| Crystal | Symmetry | Case | Theory | Remark | Result |
|---|---|---|---|---|---|
| V16Cd8C11 | R-3m | - | r2SCAN meta-GGA | - | E_f -0.45 eV/atom |
| La7O15 | Cm | - | r2SCAN meta-GGA | the magnetic order is undecided | maximum magnetic moment on an individual atom 0.35 μ_B; magnetic polarization J 0.03 T; E(lowest non-FM order) − E(FM) 0.0 meV per magnetic atom |
| Sc2O2Se | P-3m1 | - | r2SCAN meta-GGA | - | D_calc 4.66 g/cm³; signed distance to the hull of all other phases (positive above) 11 meV/atom; E_coh per atom 6.47 eV/atom |
| SrCu15ZnGa8Al7Te32 | P1 | - | HSEsol | - | volume per atom 27.2 A^3/atom |
| Ir3Co3Ta2 | Im-3m | - | r2SCAN meta-GGA | - | magnetic moment 0.33 μ_B/atom |
| ScLiTe2 | Fd-3m | - | r2SCAN meta-GGA | - | D_calc 4.88 g/cm³; signed distance to the hull of all other phases (positive above) 17 meV/atom; E_coh per atom 3.91 eV/atom |
| Th3HfO8 | P21/c | (411) surface | r2SCAN meta-GGA | perhaps lowered by a distortion | E_surf 1.01 J/m2 |
| TaInSe2(0001) surface | P-6m2 | - | r²SCAN+rVV10 | - | E_surf 0.38 J/m2 |
| ZrAl23GdSi5O48(001) surface | Pm | - | r2SCAN meta-GGA | - | E_surf 1.35 J/m2 |
| MoW2Sc | P3m1 | - | r2SCAN meta-GGA | - | E_f 0.14 eV/atom |
| Sn4Sc18N17 | R-3m | - | r²SCAN+rVV10 | - | E_f -1.98 eV/atom |
| Al2GaSb3 | Imm2 | - | r²SCAN+rVV10 | - | calculated band gap Eg 1.13 eV |